{"formula": "Co2Cu2Ni", "sg": "C2/m", "xc": "PBEsol+DMFT", "calculated band-gap energy [eV]": 0.0}
{"formula": "LiAgMn2Zr2S8", "sg": "Imm2", "xc": "BEEF-vdW", "remark": "not the ground state", "calculated band-gap energy [eV]": 0.0}
{"formula": "ScZr2Zn6", "case": "(10-10)-cut slab, thickness ≈ 13 Å, indexed as {11-20} in the underlying hexagonal cell, In substituted for the outermost Zn", "xc": "HSE06", "calculated band-gap energy [eV]": 0.0}
{"formula": "WPd4", "sg": "I4/m", "case": "(001) surface, 5.7 Å film", "xc": "HSE06", "calculated band-gap energy [eV]": 0.0}